Tl3MnSb2S6 in P-1; HSE; calculated direct band gap: 0.74 eV; calculated E_g^SOC: 0.52 eV
triclinic Mn3OCl5 in P-1, no. 2; r²SCAN+U+rVV10; net spin moment: 0.00 Bohr magnetons per atom
hexagonal NdAuGe in P6_3mc, no. 186; r²SCAN; germanium electric field gradient (V_zz): -1.71 ×10²¹ V/m²; asymmetry parameter of the electric field gradient at Ge: 0.00; Ge quadrupolar coupling constant C_Q (absolute value): 8.09 MHz; frequency of the uppermost Ge NQR line: 1.35 MHz
Sc2Zn3Ga in Pmm2; r²SCAN; plasma energy ħω_p: 4.93 eV; v_F,rms: 5.65 ×10⁵ m/s; λ × ρ_0: 12.0 ×10⁻¹⁶ Ω m²; lowest Drude plasma frequency: 3.88 eV; largest principal value of ω_p: 6.20 eV; electrical resistivity times electron mean free path (ρ·λ) for transport along the best axis: 8.39 ×10⁻¹⁶ Ω m²